Computed values

Calculations on TiPdSi (P63mc) with DFT (PBEsol) yield a B$_{0}$ of 163 GPa.
With PET-MAD-S 1.6 (machine-learned potential), we obtain for Ti$_{8}$Ge (I4/mmm) a B$_{0}$ of 99 GPa.
With DFT (PBEsol), we obtain for V2CrRu9 (P4/mmm) a B$_{0}$ of 312 GPa.
With PET-MAD-S 1.6 (machine-learned potential), we obtain for Hg2Be3SSe4 (R3m) a B$_{0}$ of 61 GPa.
With DFT (PBEsol), we obtain for NbIrPb (F$\bar{4}$3m) a B$_{0}$ of 175 GPa.
Calculations on LiYbAu$_{2}$P$_{2}$ (P$\bar{3}$m1) with PET-OMat-S (machine-learned potential) yield a B$_{0}$ of 58 GPa.
Calculations on Hf2Ni3Cu3 (R32) with MACE-MPA-0 (machine-learned potential) yield a B$_{0}$ of 150 GPa.
Calculations on VMo$_{5}$ (Cmmm) with r2SCAN meta-GGA yield a B$_{0}$ of 262 GPa.
With PET-MAD-S 1.6 (machine-learned potential), we obtain for In$_{2}$Al$_{3}$AsSb$_{4}$ (R3m) a B$_{0}$ of 49 GPa.
Calculations on CaN$_{6}$ (P2$_{1}$/m) with r2SCAN meta-GGA (remark: doubtful: the cell is unstable against strain in DFT) yield a B$_{0}$ of 40 GPa. When CaN6 (Fddd) is measured, the bulk modulus is 31 GPa.
Calculations on V$_{4}$WC$_{4}$P (R$\bar{3}$m) with r2SCAN meta-GGA yield a B$_{0}$ of 275 GPa.
Calculations on 1T-ZrSe2 (P-3m1) (at 0.5 GPa) with DFT-LDA yield a B$_{0}$ of 42 GPa.
With r2SCAN meta-GGA, we obtain for NaLuTe$_{2}$ (P6$_{3}$/mmc) a B$_{0}$ of 33 GPa.
Calculations on Y$_{3}$SiN (Pm$\bar{3}$m) with DFT (PBEsol) yield a B$_{0}$ of 103 GPa.
With vdW-DF2, we obtain for Sc$_{3}$Sn (Pm$\bar{3}$m) a B$_{0}$ of 61 GPa.
Calculations on Ta$_{4}$V$_{2}$Ge$_{5}$ (Ibam) with PET-OMat-S (machine-learned potential) yield a B$_{0}$ of 177 GPa.